Calculated properties

With r2SCAN+rVV10, we obtain for Ba1 Cu1 La1 S1 Se1 Te1 [Pnma] an E_hull of 70 meV atom⁻¹, a cohesive energy per atom of 4.89 eV atom⁻¹, a density of 5.95 g/cm³ and a spin-orbit-corrected formation energy per atom of -1.747 eV atom⁻¹.